## amorphous SiO2 with 4.1 OH/nm², reaction O-H* + HfCp(NMe2)3 → O-Hf(C5H5)(NMe2)2* + HNMe2 (HfCp(NMe2)3 = (cyclopentadienyl)tris(dimethylamido)hafnium) at a full inhibitor layer of 2,2,6,6-tetramethyl-3,5-heptanedione (enol) (bound by Hthd + OH* → C11H19O2* + H2O; 1.4 per nm²), less one molecule per cell,, 1.45 nm² slab cell, gas phase at 10 Pa
transition-state theory on rev-vdW-DF2//r2SCAN+rVV10 results
remark: not checked against measurements; from a constrained structure, not a true saddle; one patch of a glass that a learned potential made; the slab has a lower form; with estimated vibrations
log10 of net reaction events per site per second at 150 °C, disregarding competing reactions: 3.2
log10 of net reaction events per site per second at 250 °C, disregarding competing reactions: 1.7
log10 of net reaction events per site per second at 350 °C, disregarding competing reactions: 0.6

## Co (0001), bare, reaction MoO2Br2 → MoOBr2* + O*, 0.84 nm² slab cell, gas phase at 10 Pa
transition-state theory on optB88-vdW//r2SCAN+rVV10 results
remark: r2SCAN+rVV10 missed its lab check on sticking probabilities; from a constrained structure, not a true saddle; the adsorbed molecule has a nearly broken bond; the product can fall back, so it assumes a further step that takes 1 s; with estimated vibrations
log10 of net reaction events per site per second at 150 °C, disregarding competing reactions: -6.1
log10 of net reaction events per site per second at 250 °C, disregarding competing reactions: -5.0
log10 of net reaction events per site per second at 350 °C, disregarding competing reactions: -4.2
log10 of net reaction events per site per second at 450 °C, disregarding competing reactions: -3.7

## bare Ru(0001), reaction AlMe3 → C3H8Al* + H* (by C-H scission; AlMe3 = trimethylaluminium) at a full inhibitor layer of butanethiol (bound by BuSH → C4H9S* + ½ H2; 5.7 per nm²), 1.57 nm² cell, gas at 10 Pa
transition-state theory on r2SCAN+rVV10 results
remark: not checked against measurements; a higher saddle may lie on the way; from a constrained structure, not a true saddle; other bonds change too; the inhibitors move aside, over an unknown barrier; the top may be a constrained point on the way into the layer; with estimated vibrations
log10 of net reaction events per site per second at 150 °C, disregarding competing reactions: -27.0
log10 of net reaction events per site per second at 250 °C, disregarding competing reactions: -22.1
log10 of net reaction events per site per second at 350 °C, disregarding competing reactions: -18.7

## W (110), bare, reaction WCl5 → WCl4* + Cl* at a full inhibitor layer of butanethiol (bound by BuSH → C4H9* + S* + ½ H2; 2.7 per nm²), 1.48 nm² slab cell, gas phase at 10 Pa
transition-state theory on optB88-vdW//r2SCAN+rVV10 results
remark: not checked against measurements; from a constrained structure, not a true saddle; the adsorbed precursor is ionized, so this holds only at about one per cell; the inhibitors move aside, over an unknown barrier; the product can fall back, so it assumes a further step that takes 1 s; the rate leaves out the wait in a deeper state, so may be far too fast; the top may be a constrained point on the way into the layer; with estimated vibrations
log10 of net reaction events per site per second at 250 °C, disregarding competing reactions: 4.1
log10 of net reaction events per site per second at 400 °C, disregarding competing reactions: 3.5
log10 of net reaction events per site per second at 550 °C, disregarding competing reactions: 0.5

## amorphous HfO2 with 6.7 OH per nm², reaction O-H* + Si(nPr)(OMe)3 → O-Si(nPr)(OMe)2* + MeOH (Si(nPr)(OMe)3 = trimethoxy(propyl)silane), 1.19 nm² cell, gas at 10 Pa
transition-state theory on rev-vdW-DF2//r2SCAN+rVV10 results
remark: this method missed its lab check on sticking probabilities; one patch of a glass that a learned potential made; other bonds change too
log10 of net reaction events per site per second at 150 °C, disregarding competing reactions: 1.6
log10 of net reaction events per site per second at 250 °C, disregarding competing reactions: 0.2
log10 of net reaction events per site per second at 350 °C, disregarding competing reactions: -0.8
log10 of net reaction events per site per second at 450 °C, disregarding competing reactions: -1.4

## amorphous WO3 with 4.1 OH/nm² (model of the native oxide on W), reaction O-H* + HfCl4 → O-HfCl3* + HCl at a full inhibitor layer of acetic acid (bound by AcOH + OH* → C2H3O2* + H2O; 3.4 per nm²), 1.46 nm² slab cell, gas phase at 10 Pa
transition-state theory on optB88-vdW//r2SCAN+rVV10 results
remark: not checked against measurements; from a constrained structure, not a true saddle; one patch of a glass that a learned potential made; with estimated vibrations
log10 of net reaction events per site per second at 150 °C, disregarding competing reactions: -5.4
log10 of net reaction events per site per second at 250 °C, disregarding competing reactions: -2.8
log10 of net reaction events per site per second at 350 °C, disregarding competing reactions: -2.4

## amorphous Si3N4 surface with 4.3 NH2 nm⁻² and 4.3 NH nm⁻², reaction [C5H7O2]* + Hf(MeCp)2Me(OMe) → Me* + [C5H7O2]Hf(MeCp)2(OMe) (Hf(MeCp)2Me(OMe) = methoxo(methyl)bis(methylcyclopentadienyl)hafnium) at a full inhibitor layer of acetylacetone (enol) (bound by Hacac + NH2* → C5H7O2* + NH3; 3.4 per nm²), 1.16 nm² slab cell, gas phase at 10 Pa
transition-state theory on HSE06-D3(BJ)//r2SCAN+rVV10 results
remark: not checked against measurements; from a constrained structure, not a true saddle; its edge-sharing tetrahedra may be unusually reactive; one patch of a glass that a learned potential made; the final products' energy is unknown; the slab has a lower form; with estimated vibrations
log10 of net reaction events per site per second at 150 °C, disregarding competing reactions: -69.0
log10 of net reaction events per site per second at 250 °C, disregarding competing reactions: -56.8
log10 of net reaction events per site per second at 350 °C, disregarding competing reactions: -48.5

## amorphous Al2O3 with 7.2 OH/nm², reaction [C3H7O]* + MoO2Cl2 → Cl* + [C3H7O]MoO2Cl at a full inhibitor layer of isopropanol (bound by iPrOH + OH* → C3H7O* + H2O; 3.6 per nm²), less one molecule per cell,, 1.11 nm² slab cell, gas phase at 10 Pa
transition-state theory on r2SCAN+rVV10 results
remark: not checked against measurements; an unconfirmed saddle; one patch of a glass that a learned potential made; the slab has a lower form; with estimated vibrations
log10 of net reaction events per site per second at 250 °C, disregarding competing reactions: 2.8
log10 of net reaction events per site per second at 400 °C, disregarding competing reactions: 2.0
log10 of net reaction events per site per second at 550 °C, disregarding competing reactions: 1.5

## pristine TiN(100), reaction RuO4 → RuO3* + O* at a full inhibitor layer of 1,2,4-triazole (bound by triazole → C2H2N3* + ½ H2; 5.6 per nm²), 1.78 nm² slab cell, gas phase at 10 Pa
transition-state theory on optB88-vdW//r2SCAN+rVV10 results
remark: not checked against measurements; from a constrained structure, not a true saddle; the top may be a constrained point on the way into the layer; with estimated vibrations
log10 of net reaction events per site per second at 150 °C, disregarding competing reactions: -11.8
log10 of net reaction events per site per second at 250 °C, disregarding competing reactions: -9.5
log10 of net reaction events per site per second at 350 °C, disregarding competing reactions: -7.8

## Cu (111), bare, reaction [C6H5S]* + HfCp(NMe2)3 → NMe2* + [C6H5S]Hf(C5H5)(NMe2)2 (HfCp(NMe2)3 = (cyclopentadienyl)tris(dimethylamido)hafnium) at a full inhibitor layer of benzenethiol (bound by PhSH → C6H5S* + ½ H2; 5.4 per nm²), less one molecule per cell,, 1.48 nm² slab cell, gas phase at 10 Pa
transition-state theory on r2SCAN+rVV10 results
remark: not checked against measurements; a higher saddle may lie on the way; a surface atom is drawn up, over an unknown barrier; an inhibitor lifts off the surface, over an unknown barrier; from a constrained structure, not a true saddle; the separated products may be too high; with estimated vibrations
log10 of net reaction events per site per second at 150 °C, disregarding competing reactions: -30.8
log10 of net reaction events per site per second at 250 °C, disregarding competing reactions: -24.5
log10 of net reaction events per site per second at 350 °C, disregarding competing reactions: -20.1

## Mo (110), bare, reaction Mo(CO)6 → Mo(CO)5* + CO* at a full inhibitor layer of 1,3-dimethylimidazol-2-ylidene (bound by IMe → C5H7N2* + ½ H2; 2.6 per nm²), 1.54 nm² slab cell, gas phase at 10 Pa
transition-state theory on rev-vdW-DF2//r2SCAN+rVV10 results
remark: not checked against measurements; an unconfirmed saddle; the inhibitors move aside, over an unknown barrier; with estimated vibrations
log10 of net reaction events per site per second at 150 °C, disregarding competing reactions: -16.6
log10 of net reaction events per site per second at 250 °C, disregarding competing reactions: -14.1
log10 of net reaction events per site per second at 350 °C, disregarding competing reactions: -12.4